Simulation summary

- non-crystalline In-Zn oxide of metal composition In:Zn = 1:3, O atom (bonded to 4 Zn; 2.65 Å from the defect) at interstitial H (charge -1; as a hydroxyl; nearest metals Zn at 2.5 Å, Zn at 2.6 Å, Zn at 2.7 Å, Zn at 2.7 Å and In at 2.9 Å): HSE06 on r2SCAN geometries (remark: such values missed their lab check; a learned potential made the glass; it may ionize in a larger cell; metals trap two of the electrons, and in HSE06 such forms are almost never as stable as charge +1; includes a lasting rearrangement of the glass) NQCC C_Q for ¹⁷O 1.24 MHz
- (0001) surface of β-Si₃N₄ bearing 6.0 NH₂ and 6.0 NH per square nanometer, band of the symmetric N-H stretch of weakly hydrogen-bonded NH2 bonded to Hf and Si (the lower in wavenumber of 2 such; one mode per cell) at the reacting site before the step N-HfCl(NH2)2* + NH3 → N-Hf(NH2)3* + HCl (earlier: HfCl4 binds at N-H and loses Cl as HCl, then NH3 replaces the grafted group's Cl with NH2, releasing HCl (twice)), A_cell = 1.5 nm²: r2SCAN+rVV10 (remark: such values missed their lab check in r2SCAN+rVV10) harmonic wavenumber 3388 cm-1, harmonic band position after H → D exchange 2457 cm-1
- pristine monoclinic HfO₂(1̄11), surface Hf atom (bonded to 6 O, and to I of the adsorbate; 1.4 Å below the adsorbate-free surface's top heavy atom; one of 4 alike) beside reacted TiI4 (split into I3Ti (on Hf and O) and I (on Hf)), areal coverage of 0.76 per square nanometer: r2SCAN ΔSCF on r2SCAN+rVV10 geometries (remark: its lab check passed, but had no case like this; its calibration, in a metal, may not carry over; other products may be lower; less sure for a transition metal in a compound) Hf 4f7/2 binding energy (referenced to the vacuum level of the adsorbate-free surface, calibrated to one measured line) 21.72 eV
- fluorinated Al₂O₃(0001) (α phase) with bridging F at 15.3 per nm², recoil ejection of AlF3 from the surface, AlF₃ with its shared ligands kicked outward normal to the surface, its Al bonded to 3 surface O atoms and its F atoms making 3 bonds to surface Al, Al 0.84 Å under the uppermost atom, 1.37 nm², 0 K: RPBE on r2SCAN geometries (remark: not checked against measurements) E_removal (neutral AlF₃ to infinite separation, unrelaxed) 6.57 eV
- amorphous In-Ga-Zn-O (In:Ga:Zn = 1:4:1), O atom (bonded to 2 Ga and 2 Zn; 3.01 Å from the defect) at an O vacancy holding one H (charge +1; as H on metal; the missing O was bonded to 1 In, 1 Ga and 2 Zn; nearest metals Zn at 1.9 Å, Zn at 1.9 Å, In at 2.2 Å, Ga at 2.5 Å and Ga at 3.6 Å): HSE06 on r2SCAN geometries (remark: such values missed their lab check; a learned potential made the glass) NQCC C_Q for ¹⁷O -2.57 MHz
- α-cristobalite SiO2(101) with 4.9 single silanols per nm², band of the Si-O stretch of OH bonded to Si (mixed with the bend of OH bonded to Si; motion of the slab's own bonds; the higher in wavenumber of 2 such; 4 modes per cell) at the reacting site after the step O-H* + Si(nPr)(OMe)3 → O-Si(nPr)(OMe)2* + MeOH, 1.6 nm² cell: PBEsol (remark: such values missed their lab check in r2SCAN+rVV10; the product may have lower forms) harmonic band position averaged over modes with intensities as weights 956 cm-1
- reactant complex of the gas-phase reaction MoH2Cp2 + Si(OH)3(Si(OH)3) → MoH(Si(OH)3)Cp2 + SiH(OH)3, singlet; second reactant: a molecular model of an oxygen vacancy, which is an Si-Si bond; surface modeled: silica: ωB97X-D3(BJ) entropy relative to the separated reactants at 298 K and 1 bar -180.7 J/(mol K), Hirshfeld charge of the first reactant fragment 0.16 e
- amorphous In-Ga-Zn oxide (In:Ga:Zn = 1:3:6), O atom (neighbours Ga at 1.86 Å (which has 5 O), Zn at 1.87 Å (4 O), Zn at 1.91 Å (4 O); 2.98 Å from the defect) at an O vacancy (charge +2; the missing O was bonded to 1 Ga and 3 Zn; nearest metals Zn at 1.7 Å, Ga at 2.3 Å, Ga at 2.6 Å, Zn at 2.8 Å and Zn at 2.8 Å): r2SCAN with half a core hole (remark: such values missed their lab check; a learned potential made the glass; includes a lasting rearrangement of the glass) O K-edge onset energy relative to that of the same atom in the defect-free cell -0.67 eV, O K-edge XAS centroid shift vs. the same atom in the defect-free structure 0.26 eV
- Ga_1 on Ir(111): transition-state theory on RPBE with r2SCAN+rVV10's prefactor (remark: the same calculation in r2SCAN+rVV10 missed its lab check on barriers; only a scale, as the barrier is under 3 kT) hop frequency per pathway in the easiest direction at 100 °C 1.4e+11 s⁻¹, hop frequency per pathway in the easiest direction at 250 °C 3.2e+11 s⁻¹, hop frequency per pathway in the easiest direction at 400 °C 5.1e+11 s⁻¹
- gas-phase dissociation Rh(iPr-amd)(C2H4) → Rh(C2H4) + iPr-amd, iPr-amd: N,N'-diisopropylacetamidinato: B2GP-PLYP-D3(BJ)//ωB97X-D3(BJ) (remark: not checked against measurements) bond dissociation energy at 0 K 3.45 eV
- Al(CH3CH(CH2)CH3)2(dmap) adsorbed on Al/Cu-terminated η2-CuAl(001) (axes b < c < a), dmap: 1-dimethylamino-2-propoxide: optB88-vdW//rev-vdW-DF2 (remark: the same calculation in rev-vdW-DF2 missed its lab check) energy of adsorption (negative = exothermic) -2.50 eV, formation energy (reference states: Al(s), CH₄(g), H₂O(g), NH₃(g), H₂(g)) 5.23 eV
- amorphous In-Ga-Zn-O (In:Ga:Zn = 2:1:2), O atom (bonded to 1 In, 1 Ga and 2 Zn; 2.99 Å from the defect) at an O vacancy holding two H (charge 0; as two H on metals; the missing O was bonded to 2 In and 1 Zn; nearest metals Zn at 2.0 Å, In at 2.1 Å, Zn at 2.9 Å, In at 3.1 Å and Zn at 3.4 Å): HSE06 on r2SCAN geometries (remark: such values missed their lab check; a learned potential made the glass; includes a lasting rearrangement of the glass) NQCC C_Q for ¹⁷O -1.31 MHz
- non-crystalline In-Ga oxide of metal composition In:Ga = 3:1, In atom (bonded to 5 O; to 4 O without the defect; 3.77 Å from the defect) at an O vacancy (charge +2; the missing O was bonded to 2 In and 2 Ga; nearest metals Ga at 2.3 Å, In at 2.3 Å, Ga at 2.4 Å, In at 2.6 Å and Ga at 3.4 Å): r2SCAN (remark: not checked against measurements; a learned potential made the glass; includes a lasting rearrangement of the glass; without the cell's charged background, about 0.2 eV higher per unit of positive charge; with the core hole its sign may differ) initial-state In 1s binding energy relative to the average for indium in the defect-free film 0.44 eV, initial-state In 1s core-level shift (CLS) from the same atom's binding energy in the pristine structure 0.20 eV
- clean Ni(111), ordered monolayer of the phosphonic acid C18H39O3P (R-PO(OH)2 → RPO3H* + ½ H2, R = octadecyl), grafting density 4.81 molecules/nm², 1 per simulation cell: r2SCAN+rVV10 on rev-vdW-DF2 geometries (remark: not checked against measurements; uncertain by about 0.2 μB) spin moment of the ferromagnetic slab after coating minus that before 0.0 μB per molecule
- Al(N(CH3)2)2Cp adsorbed on Al-terminated D023-ZrAl3(110): detailed balance with unit sticking on rev-vdW-DF2 (remark: this method missed its lab check on binding energies) log₁₀ of the desorption rate coefficient in s⁻¹ at 200 °C -10.9, log₁₀ of the desorption rate coefficient in s⁻¹ at 300 °C -5.3, log₁₀ of the desorption rate coefficient in s⁻¹ at 400 °C -1.5
- the product complex of the gas-phase ligand exchange NiCl2 + In(CH3)3 → Ni(CH3)Cl + In(CH3)2Cl, triplet: r2SCAN-D4//ωB97X-D3(BJ) (remark: not checked against measurements) H(298 K) − ΣH(free reactants, 298 K) -155.8 kJ mol⁻¹
- clean MgO(100) surface, one impact of a neutral 50 eV Ar atom, incident along the normal, aimed at a point 0.1 Å from the middle of the widest gap between the top atoms, on a line that passes 1.40 Å from O at the top and 1.45 Å from Mg at the top, slab at 0 K, depths below the host's highest atom, negative above it: r2SCAN molecular dynamics (remark: the total energy wasn't well conserved; one trajectory, not a mean) potential energy gained by the system at time 0.8 fs -0.05 eV, potential energy gained by the system at time 5 fs -0.04 eV, potential energy gained by the system at time 9.2 fs 0.23 eV, potential energy gained by the system at time 13.4 fs 2.00 eV, potential energy gained by the system at time 17.8 fs 9.33 eV, potential energy gained by the system at time 21.8 fs 18.96 eV
- clean Al(111), ordered monolayer of the amine C10H6F17N (R-NH2 → RNH2*, R = 1H,1H,2H,2H-perfluorodecyl), grafting density 3.63 molecules/nm², 1 per simulation cell: r2SCAN+rVV10 on rev-vdW-DF2 geometries (remark: not checked against measurements) bare-substrate work function 4.17 eV
- Si0.5Ge0.5(100), with OH on each dimer's Si and H on its Ge, on alternate sides of the row, band of the Si-O stretch of OH bonded to Si (mixed with the motion of the slab's own bonds; bend of OH bonded to Si; 2 modes per cell) at the reacting site after the step O-H* + HfCl4 → O-HfCl3* + HCl, 1.2 nm² cell: PBEsol (remark: one random arrangement of the alloy; the product may have lower forms) ⟨d⟩ of the stretching bonds 1.662 Å
- ordered Ga₀.₇₅Al₀.₂₅P [P4̄3m, No. 215], Ce substituting for Ga (Ce(Ga)), chemically ordered alloy: r2SCAN with HSE06 band edges (remark: not checked against measurements) maximum stable charge state, q_max 1 e, lowest stable charge state q 0.00 e
- interstitial O near the SiO₂/GaN interfaces on both polar faces, 5.1 Å into the GaN from interface 2, the N face, (000-1), of GaN against SiO2, bonded to 4 Ga at charge +2, bonded to 3 Ga at charge -2: HISS (remark: one site in one model; shallow levels aren't counted; includes a wider rearrangement of the stack; the defect moves or rebonds away from this site) lowest-energy charge state with the Fermi level at the GaN valence band edge 2 e, stable charge state at the CBM of GaN -2 e
- bare Rh(111), band of the antisymmetric deformation of CH3 bonded to N (the higher in wavenumber of 2 such; 2 modes per cell) at the reacting site before the step NMe2* + H* → HNMe2 (earlier: HNMe2 dissociates at a bond to H), 1.0 nm² cell: r2SCAN+rVV10 (remark: not checked against measurements) IR intensity per cell with the field normal to the surface 4.0 km/mol
- sandwich of non-crystalline SiO₂ between TiN(001) slabs (oxygen content raised by 1.7 atoms per nm²), N atom (bonded to 6 Ti at 2.06 to 2.19 Å; 2.0 Å from the defect's centre; 4.2 Å into the electrode from the electrode's other outer plane) at interstitial H (3.2 Å into the electrode from the electrode's outer plane) in a stack: LAK ΔSCF on r2SCAN geometries (remark: atoms' shifts narrowly missed their lab check; one small model of the interface) N 1s core-electron binding energy (CEBE) from the Fermi level, with one-line calibration to experiment 396.94 eV, N 1s binding energy shift with respect to the average peak position within the electrode without the defect -0.23 eV
- the reactant complex of the gas-phase abstraction Ni(Me-amd)2 + OH → Ni(CH3NC(CH2)NCH3)(Me-amd) + H2O, doublet; Me-amd: N,N'-dimethylacetamidinate: ωB97M-V//ωB97X-D3(BJ) (remark: not checked against measurements) H(298 K) − ΣH(free reactants, 298 K) -151.7 kJ mol⁻¹
- Mo in place of one Si atom 2.3 Å below the Mo/Si-terminated tetragonal MoSi2(110) surface: BEEF-vdW on rescaled rev-vdW-DF2 geometries (remark: the same calculation in rev-vdW-DF2 missed its lab check on pure metals) substitution energy E_sub (Mo on the Si site, elemental solid reference states) 2.25 eV, ΔE_seg (this site minus the equivalent site at 4.5 Å depth) -0.83 eV
- AlCV₂ [P6₃/mmc, No. 194], Ta at an interstitial site (Taᵢ): RPBE on r2SCAN geometries (remark: not checked against measurements; it pushes an atom of V off its site) solution energy of Ta relative to bulk Ta 3.96 eV
- the gas-phase ligand exchange WH(O)F3 + SiH4 → WH2(O)F2 + SiH3F: ωB97X-D3(BJ) newly formed W–H bond distance in product 1 1.69 Å, Mayer bond order (MBO) of the newly formed W–H bond in the first product 0.95, partial atomic charge (Hirshfeld) on W in product 1 0.80 e, newly formed Si–F bond distance in product 2 1.61 Å, Mayer bond order between the newly bonded Si and F atoms in the second product 1.06, Hirshfeld atomic charge of Si in the second reaction product 0.43 e
- a shorted capacitor of polar (Pca21) HfO2 (001) between Mo(110) electrodes, 8 cation planes thick, bcc Mo strained to fit the film, abrupt single-domain model, polarization counted from cubic fluorite, with 1 O added for each outermost cation at its top interface, polarized toward the top interface: r2SCAN+rVV10 (remark: not checked against measurements) zero-field OOP polarization of the mid-film geometry (ref. cubic fluorite) 54.6 μC/cm², dielectric displacement at the film centre 54.7 μC/cm², mid-film ε⊥ (vs. bulk clamped to the film's in-plane lattice) 0.0 %, avg. out-of-plane polar cation–anion offset (bulk) 0.29 Å
- the gas-phase ion-pair formation e⁻ + AsMe2(NHtBu) → AsMe2⁻ + NHtBu⁺ (rearranged) + e⁻: CCSD(T)//ωB97X-D3(BJ) (remark: not checked against measurements) minimum energy thermochemically required for the reaction at 0 K 7.10 eV
- (110) ZnF₂ surface, ligand transfer F* + AlCl(CH3)2 → Cl* + AlF(CH3)2, which hands Cl to a top Zn atom (originally bonded to 5 F; already with 1 Cl in place of as many F), A = 1.65 nm² per surface cell: rev-vdW-DF2//r2SCAN+rVV10 (remark: not checked against measurements) reaction energy from the separated reactants to the separated products, in the surface's lowest form found -0.50 eV
- reaction iPr-dad* → CH3CH(CH3)NCHCNCH(CH3)CH3* + H* on Co/Si-terminated CoSi2(110), iPr-dad: 1,4-diisopropyl-1,4-diazabutadiene: RPBE//rev-vdW-DF2 activation energy (Ea) relative to the adsorbed reactant state 0.58 eV, transition-state energy referenced to the vapor-phase reactant 0.23 eV
- OH/H-terminated GaN(101̄0) (OH on every top Ga, H on every top N) with 8.1 HCl nm⁻² adsorbed, A = 0.99 nm² per surface cell: r2SCAN+rVV10 (remark: a rebuilt layer, which a real surface needn't reach) mean net Bader charge before modification, lifted surface Ga atoms bonded to 3 added Cl atoms 1.75 e, mean q_Bader(Ga) after modification, lifted surface Ga bonded to 3 added Cl atoms 1.73 e